Calculated properties

With PBEsol, we obtain for ZrTi₅O₆ (P6̄, #174) (remark: doubtful: it includes the strain energy of another functional's geometry) an energy of mixing from TiO and ZrO in the P-62m structure of 23.22 meV/atom.